DFT results

crystal  case  functional  remark  vertical trap level, charge 0 to +1, above the monoclinic HfO2 valence band edge [eV]  ionic relaxation energy in charge state +1 after a vertical transition from charge state 0 [eV]  ΔQ (+1/0) [amu^½ Å]
an O vacancy near the interface of monoclinic HfO2(001) on amorphous SiO2  6.2 Å into the amorphous SiO2 from interface 2, at a site bonded to 2 Si  DFT-HSE06  one site in one model; a metastable level; includes a wider rearrangement of the stack; this method missed its lab check; includes rebonding  0.11  2.05  18.8